Q: What does rev-vdW-DF2 give for CH$_3$CO* → CH$_3$C* + O* on Al/Rh-terminated RhAl(110)?
A: The C-O distance in the transition state (breaking bond) is 1.81 Å, the magnitude of the transition state's imaginary frequency (rigid slab) is 445 cm-1, the net Bader charge on the adsorbate in the transition state is -1.30 e and the zero-point correction to the forward barrier is -0.07 eV.

Q: What does rev-vdW-DF2 give for CH$_3$C(O)$_2$CHC(CH$_3$)O* → acac* + O* on the Rh(111) surface (acac: acetylacetonate)?
A: The C-O distance in the transition state (breaking bond) is 1.66 Å, the magnitude of the transition state's imaginary frequency (rigid slab) is 200 cm-1, the net Bader charge on the adsorbate in the transition state is -1.25 e and the zero-point correction to the forward barrier is -0.04 eV.

Q: What does rev-vdW-DF2 give for the reaction HCO* → CH* + O* on Mo/Si-terminated tetragonal MoSi2(110)?
A: The C-O distance in the transition state (breaking bond) is 1.97 Å, the magnitude of the transition state's imaginary frequency (rigid slab) is 347 cm-1, the net Bader charge on the adsorbate in the transition state is -2.17 e and the zero-point correction to the forward barrier is -0.07 eV.

Task: estimate the rev-vdW-DF2 result for HCOOH* dissociation into HCO* and OH* on O-precovered Mo(110) (10.7 O/nm²) (1.12 nm² cell) (remark: the layer has a lower arrangement that the search missed; the barrier may be far too high, as the path may not begin at the reactant's lowest pose; counts from the reactant's rearranged layer; the top may be too high, as its layer is in a higher form than the reactant's).
Answer: C-O distance in the transition state (breaking bond) 1.75 Å, magnitude of the transition state's imaginary frequency (rigid slab) 271 cm-1, net Bader charge on the adsorbate in the transition state -0.88 e and zero-point correction to the forward barrier -0.06 eV

Q: What does rev-vdW-DF2 give for CH$_3$NC(CH$_3$)(O)NCH$_3$* → Me-amd* + O* on the Ru(10$\bar{1}$5) surface (Me-amd: N,N'-dimethylacetamidinate)?
A: The C-O distance in the transition state (breaking bond) is 1.94 Å, the magnitude of the transition state's imaginary frequency (rigid slab) is 251 cm-1, the net Bader charge on the adsorbate in the transition state is -1.16 e and the zero-point correction to the forward barrier is -0.05 eV.

Task: estimate the rev-vdW-DF2 result for O transfer from adsorbed CH$_2$C(O)CHC(CH$_2$)O to the Ni/Si-terminated NiSi(010) surface (unit cell with b < a < c) to give CH$_2$CCHC(CH$_2$)O* and O*.
Answer: C-O distance in the transition state (breaking bond) 1.96 Å, magnitude of the transition state's imaginary frequency (rigid slab) 389 cm-1, net Bader charge on the adsorbate in the transition state -2.72 e and zero-point correction to the forward barrier -0.12 eV

Q: What does rev-vdW-DF2 give for the dissociation of adsorbed OC(O)C(O)CC(O)O into adsorbed OC(O)CC(O)CO and O on Cu(111) (remark: a lower path, on which other bonds change too, may exist)?
A: The C-O distance in the transition state (breaking bond) is 2.28 Å, the magnitude of the transition state's imaginary frequency (rigid slab) is 181 cm-1, the net Bader charge on the adsorbate in the transition state is -2.11 e and the zero-point correction to the forward barrier is -0.05 eV.